Simulation summary

We ran WC on tetragonal Ag<sub>3</sub>Ni in P4/mmm, no. 123 (-1% uniaxial strain parallel to [110]) and found that its average v<sub>F</sub> is 5.408 10⁵ m/s.